First-principles data

HSE06 on r2SCAN geometries run on InGaZnO4 in a low-density amorphous state at 4.75 g/cm³, In atom (bonded to 6 O; 2.83 Å from the defect) at interstitial H (charge +1; as a hydroxyl; nearest metals Zn at 2.5 Å, In at 2.6 Å, Zn at 2.6 Å, In at 2.8 Å and In at 3.0 Å) (remark: such values missed their lab check, which had only other elements; a learned potential made the glass) finished: ¹¹⁵In quadrupolar coupling constant C_Q = 138 MHz